{"compound": "NiCu2", "space_group": "Fm-3m, cubic", "system": "Pt_Ni defect, 1/8 substitution", "method": "DFT (r2SCAN)", "ΔE_sub [eV]": -0.58}